Within PBEsol+D3(BJ), Zn₂SSe (P3m1) (+4.5% uniaxial deformation along [112̄0]) is found to have a cell volume per atom of 20.4 Å³/atom.